a-InGaZnO4, In atom (bonded to 6 O; 3.32 Å from the defect) at interstitial H (charge +1; as a hydroxyl; nearest metals In at 2.3 Å, Ga at 2.4 Å, In at 2.5 Å, Ga at 2.6 Å and Ga at 2.9 Å) by HSE06 on r2SCAN geometries (remark: such values missed their lab check, which had only other elements; a learned potential made the glass) => C_Q(¹¹⁵In) 138 MHz
a-In2O3, In atom (bonded to 5 O at 2.09 to 2.41 Å), defect-free, quenched sample 2 by HSE06 on r2SCAN geometries (remark: such values missed their lab check, which had only other elements; a learned potential made the glass; the sign means little, as η is near 1) => C_Q(¹¹⁵In) 170 MHz
amorphous In-Ga-Zn oxide (In:Ga:Zn = 1:1:2), In atom (bonded to 6 O at 2.09 to 2.31 Å), defect-free, quenched sample 1 by r2SCAN with semicore states (remark: such values missed their lab check, which had only other elements; a learned potential made the glass; the sign means little, as η is near 1) => C_Q(¹¹⁵In) 247 MHz
In-Ga-Zn oxide (amorphous, 2:1:3 metal atomic ratio), In atom (neighbours O at 2.05, 2.12, 2.13, 2.17 and 2.22 Å; nearest metal Zn at 2.92 Å; 2.35 Å from the defect) at an O vacancy (charge +2; the missing O was bonded to 2 In and 1 Zn; nearest metals Zn at 2.1 Å, In at 2.2 Å, In at 2.3 Å, In at 3.3 Å and Zn at 3.5 Å) by DFT (r2SCAN) (remark: such values missed their lab check, which had only other elements; a learned potential made the glass) => C_Q(¹¹⁵In) 340 MHz, quadrupole asymmetry parameter η 0.56
amorphous In-Ga mixed oxide with a molar In-to-Ga ratio of 2:1, In atom (bonded to 6 O at 2.12 to 2.24 Å), defect-free, quenched sample 2 by r2SCAN with semicore states (remark: such values missed their lab check, which had only other elements; a learned potential made the glass; the sign means little, as η is near 1) => C_Q(¹¹⁵In) 155 MHz
In-Ga-Zn oxide (amorphous, 3:1:2 metal atomic ratio), In atom (bonded to 5 O at 2.09 to 2.31 Å), defect-free, quenched sample 2 by r2SCAN with semicore states (remark: such values missed their lab check, which had only other elements; a learned potential made the glass) => C_Q(¹¹⁵In) -225 MHz
In-Ga-Zn oxide (amorphous, 4:1:1 metal atomic ratio), In atom (bonded to 6 O; 3.77 Å from the defect) at an O vacancy holding two H (charge +2; as one H on metal and a hydroxyl; the missing O was bonded to 3 In and 1 Zn; nearest metals Zn at 1.9 Å, In at 2.1 Å, In at 2.2 Å, In at 2.4 Å and In at 3.6 Å) by HSE06 on r2SCAN geometries (remark: such values missed their lab check, which had only other elements; a learned potential made the glass) => C_Q(¹¹⁵In) -352 MHz
In-Ga-Zn oxide (amorphous, 2:3:1 metal atomic ratio), In atom (bonded to 6 O at 2.05 to 2.50 Å), defect-free, quenched sample 1 by DFT (r2SCAN) (remark: such values missed their lab check, which had only other elements; a learned potential made the glass) => C_Q(¹¹⁵In) 336 MHz, quadrupole asymmetry parameter η 0.48
amorphous In-Ga oxide (In:Ga = 1:5), In atom (bonded to 6 O; 2.47 Å from the defect) at interstitial H (charge -1; as H on metal; nearest metals Ga at 1.6 Å, In at 2.5 Å, Ga at 3.0 Å, Ga at 3.2 Å and Ga at 3.5 Å) by DFT (r2SCAN) (remark: such values missed their lab check, which had only other elements; a learned potential made the glass; usually not the lowest form at this charge) => C_Q(¹¹⁵In) 113 MHz, quadrupole asymmetry parameter η 0.35
amorphous In-Zn oxide (In:Zn = 1:2), In atom (bonded to 6 O; 3.69 Å from the defect) at an O vacancy holding one H (charge -1; as H on metal; the missing O was bonded to 2 In and 2 Zn; nearest metals Zn at 1.9 Å, Zn at 2.0 Å, In at 2.2 Å, In at 2.4 Å and Zn at 3.3 Å) by DFT (r2SCAN) (remark: such values missed their lab check, which had only other elements; a learned potential made the glass; it may ionize in a larger cell; metals trap two of the electrons, and in HSE06 such forms are almost never as stable as charge +1) => C_Q(¹¹⁵In) 252 MHz, quadrupole asymmetry parameter η 0.55
amorphous In-Ga mixed oxide with a molar In-to-Ga ratio of 3:1, In atom (bonded to 5 O; 2.05 Å from the defect) at an O vacancy (charge 0; the missing O was bonded to 4 In; nearest metals In at 1.9 Å, In at 2.1 Å, In at 2.3 Å, In at 3.0 Å and Ga at 3.2 Å) by HSE06 on r2SCAN geometries (remark: such values missed their lab check, which had only other elements; a learned potential made the glass; it may ionize in a larger cell) => C_Q(¹¹⁵In) 111 MHz
amorphous In-Ga-Zn oxide (In:Ga:Zn = 5:1:3), In atom (bonded to 5 O at 2.03 to 2.25 Å), defect-free, quenched sample 4 by r2SCAN with semicore states (remark: such values missed their lab check, which had only other elements; a learned potential made the glass) => C_Q(¹¹⁵In) -325 MHz
amorphous In-Zn oxide (In:Zn = 5:1), In atom (bonded to 4 O; 3.43 Å from the defect) at interstitial H (charge +1; as a hydroxyl; nearest metals In at 2.6 Å, In at 2.7 Å, In at 2.9 Å, In at 3.0 Å and In at 3.2 Å) by LAK on r2SCAN geometries (remark: such values missed their lab check, which had only other elements; a learned potential made the glass) => C_Q(¹¹⁵In) -163 MHz
amorphous In-Ga-Zn oxide (In:Ga:Zn = 2:1:1), In atom (bonded to 6 O; 3.76 Å from the defect) at an O vacancy holding one H (charge +1; as H on metal; the missing O was bonded to 1 In, 1 Ga and 1 Zn; nearest metals Zn at 1.7 Å, In at 2.1 Å, Ga at 2.5 Å, Ga at 3.0 Å and Zn at 3.6 Å) by LAK on r2SCAN geometries (remark: such values missed their lab check, which had only other elements; a learned potential made the glass; includes a lasting rearrangement of the glass) => C_Q(¹¹⁵In) -204 MHz
amorphous In-Ga-Zn oxide (In:Ga:Zn = 3:1:1), In atom (neighbours O at 2.03, 2.08, 2.20 and 2.36 Å; H at 1.86 Å; nearest metal In at 3.09 Å; 1.86 Å from the defect) at an O vacancy holding two H (charge +2; as one H on metal and a hydroxyl; the missing O was bonded to 2 In and 2 Zn; nearest metals In at 2.0 Å, Zn at 2.2 Å, In at 2.4 Å, Zn at 2.7 Å and Zn at 3.1 Å) by HSE06 on r2SCAN geometries (remark: such values missed their lab check, which had only other elements; a learned potential made the glass) => C_Q(¹¹⁵In) 332 MHz, quadrupole asymmetry parameter η 0.86
In-Ga-Zn oxide (amorphous, 2:1:2 metal atomic ratio), In atom (bonded to 6 O; to 5 O without the defect; 2.70 Å from the defect) at interstitial H (charge +1; as a hydroxyl; nearest metals Zn at 2.5 Å, Zn at 2.5 Å, Zn at 2.5 Å, In at 2.6 Å and In at 2.7 Å) by DFT (r2SCAN) (remark: such values missed their lab check, which had only other elements; a learned potential made the glass; the structure isn't a minimum in HSE06) => C_Q(¹¹⁵In) 202 MHz, quadrupole asymmetry parameter η 0.64
amorphous In-Ga mixed oxide with a molar In-to-Ga ratio of 1:1, In atom (bonded to 4 O and 1 H; to 4 O without the defect; 2.30 Å from the defect) at interstitial H (charge -1; as H on metal; nearest metals In at 1.8 Å, Ga at 2.1 Å, In at 2.3 Å, Ga at 3.3 Å and In at 3.4 Å) by DFT (r2SCAN) (remark: such values missed their lab check, which had only other elements; a learned potential made the glass; usually not the lowest form at this charge; the sign means little, as η is near 1) => C_Q(¹¹⁵In) 227 MHz, quadrupole asymmetry parameter η 0.97
In-Ga-Zn oxide (amorphous, 3:2:1 metal atomic ratio), In atom (bonded to 5 O; 2.47 Å from the defect) at interstitial H (charge +1; as a hydroxyl; nearest metals In at 2.5 Å, In at 2.7 Å, In at 2.7 Å, In at 2.9 Å and Ga at 2.9 Å) by HSE06 on r2SCAN geometries (remark: such values missed their lab check, which had only other elements; a learned potential made the glass) => C_Q(¹¹⁵In) -330 MHz
In-Ga-Zn oxide (amorphous, 10:1:1 metal atomic ratio), In atom (bonded to 6 O; 3.43 Å from the defect) at an O vacancy (charge 0; the missing O was bonded to 2 In and 1 Zn; nearest metals In at 1.7 Å, In at 1.9 Å, Zn at 2.1 Å, In at 3.4 Å and In at 3.5 Å) by DFT (r2SCAN) (remark: such values missed their lab check, which had only other elements; a learned potential made the glass; it may ionize in a larger cell) => C_Q(¹¹⁵In) -272 MHz, quadrupole asymmetry parameter η 0.51
In-Ga-Zn oxide (amorphous, 2:2:1 metal atomic ratio), In atom (bonded to 5 O at 2.09 to 2.27 Å), defect-free, quenched sample 6 by r2SCAN with semicore states (remark: such values missed their lab check, which had only other elements; a learned potential made the glass) => C_Q(¹¹⁵In) 196 MHz